Simulation summary

According to RPBE ΔSCF on r2SCAN+rVV10 geometries, a surface Cu atom (bonded to 9 Cu, and to C and Co of the adsorbate; 0.1 Å above the adsorbate-free surface's top heavy atom; one of 2 alike) beside the adsorbed product of the step CCTBA → CO* + C11H10Co2O5* (CCTBA dissociates at its Co-C bond) on clean Cu(111) (adsorption density 1.14 nm⁻²) (remark: its lab check passed, but had no case like this; the product may have lower forms) has an EB(Cu 2p3/2) (EF = 0, calibrated to one experimental line) of 932.83 eV and a XPS chemical shift of Cu 2p3/2 from the substrate component of 0.02 eV.